Within hybrid DFT (HSE06), lithium at the gallium position neighboring a nitrogen-site vacancy (Li_Ga–V_N) in wurtzite GaN (charge 0, spin 1/2, about Cs symmetry, nucleus: Ga with 4 N at 1.93 to 1.98 Å, 6.21 Å from the atom with the most spin) (remark: this charge is never the stable one) is found to have a quadrupole coupling eQVzz/h of ⁶⁹Ga of 9.32 MHz, a field-gradient asymmetry η of 0.55, a net spin on the atom (in its Voronoi cell) of 0.003 electrons, a net s spin on the atom (in its PAW sphere) of 0.001 electrons, a net p spin on the atom (in its PAW sphere) of 0.001 electrons and a net d spin on the atom (in its PAW sphere) of 0.001 electrons.